## hydroxylated monoclinic HfO₂(1̄11) surface (2.3 terminal OH/nm², 2.3 bridging OH/nm²), surface Hf atom (bonded to 6 O, and to O of the adsorbate; 1.8 Å below the adsorbate-free surface's top heavy atom) beside intact adsorbed tBuCOOH, coverage = 0.76/nm2
r2SCAN on r2SCAN+rVV10 geometries results
remark: at best metastable, as a reacted form is lower
Bader charge of Hf (ground state): 2.69 e
Bader charge of Hf (with the core hole, counting its charge): 2.83 e